Simulation summary

orthorhombic Y4PdSe3 in Cmmm / r2SCAN / first-neighbor distance r(Y–Pd): 2.80 Å / first-neighbor distance r(Y–Se): 2.89 Å